DFT results

Q: What does DFT-r2SCAN give for Mo4W2VNb2 (C2/m, #12)?
A: The plasma frequency is 6.87 eV, the rms Fermi velocity ⟨v_F²⟩^(1/2) is 7.62 ×10⁵ m/s, the ρ·λ is 8.37 ×10⁻¹⁶ Ω m², the smallest principal plasma frequency is 6.51 eV, the plasma frequency along the direction where it is highest is 7.27 eV and the product of resistivity and electron mean free path along the most favourable axis is 7.63 ×10⁻¹⁶ Ω m².